DFT results

DFT-r2SCAN run on Sc3ZrN4 in Cmmm, #65 finished: elongation of the crystal's equilibrium form = 1.02, flatness of the equilibrium crystal habit = 1, weighted surface energy of the Wulff shape = 1.45 J m-2, formation energy at a particle size of 5 nm = -2.008 eV atom⁻¹, particle sphericity from the Wulff construction = 0.81
r2SCAN+rVV10 run on La5Bi2O12 in C2/m, #12 finished: elongation of the crystal's equilibrium form = 1.2, flatness of the equilibrium crystal habit = 1.13, Wulff area fraction of the main facet family = 23 %, weighted surface energy of the Wulff shape = 0.78 J m-2, formation energy at a particle size of 5 nm = -2.741 eV atom⁻¹, particle sphericity from the Wulff construction = 0.93